{"compound": "Al at the Σ3 (111)[1-10] symmetric tilt grain boundary in bcc Mo", "system": "1.45 solute atoms per nm²", "method": "PBEsol", "remark": "the same calculation in r2SCAN missed its lab check", "energy change on moving the solute from its most stable bulk Mo site to the most stable segregation site (negative if bound) [eV]": -0.13}